Calculated properties

crystal	case	functional	shortest N–Rh interatomic distance [Å]	Bader-analysis charge state of the nitrogen solute (negative = electrons gained) [e]	expansion normal to the boundary relative to the clean boundary [Å]
N at the (114)[1-10] Σ9 STGB of fcc Rh	interstitial solute, areal density 0.82 nm⁻²	r2SCAN	1.88	-0.79	0.06